DFT results

Compound & System & Method & Remark & Result \\
\hline
substitutional aluminum (Al_In) with additional hydrogen near the a-Al$_{2}$O$_{3}$/a-In$_{3}$GaZn$_{2}$O$_{8}$ heterointerface & d$_{int}$ = 0.1 Å (in a-Al$_{2}$O$_{3}$, from interface #1) & r²SCAN & one site in one model; one charge is only metastable; includes a wider rearrangement of the stack; the same calculation in HSE06 missed its lab check & transition level above valence band of amorphous In3GaZn2O8 (+1/-1) 2.49 eV \\
interstitial oxygen near the interface between amorphous HfO$_{2}$ and the underlying amorphous In$_{3}$GaZn$_{2}$O$_{8}$ & 1.8 Å into the amorphous In3GaZn2O8 from interface 1, bonded to 1 Hf + 1 O at charge +2, bonded to 1 Hf + 2 Zn at charge -2 & TASK & one site in one model; the glass itself may hold the carrier; its depth differs with its charge; the same calculation in HSE06 missed its lab check & transition level above valence band of amorphous In3GaZn2O8 (0/-2) 0.42 eV \\